First-principles data

1. ruthenium adatom on rhodium (111): GGA-PBEsol (remark: functionals disagree on its spin) shortest adatom–Rh bond length at the global-minimum site 2.36 Å, adatom height at the lowest-energy site, relative to the outermost atom of the clean surface 1.72 Å, net atomic charge from Bader analysis at the most stable site 0.18 e, absolute value of the Hirshfeld-projected spin moment on the adatom, most stable site 1.20 μB, E_hcp − E_fcc -0.106 eV